Simulation summary

Within r2SCAN+rVV10, Cs₂ZnSnTe₄ (No. 15) is found to have a net spin moment of 0.00 μ_B/atom.
NaLaHg₂Ti₄O₁₂ (No. 44) was studied in r2SCANh, where its net spin moment equals 0.00 μ_B/atom.